Simulation summary

cubic antiperovskite Ca₃GeO (Pm3̄m) was studied in PBEsol, where its ΔH_f equals -1.6 eV atom⁻¹.

intermetallic MoZn₄Cd₂ (I4/mmm) was studied in MACE-MPA-0 (machine-learned potential), where its ΔH_f equals 0.1 eV atom⁻¹.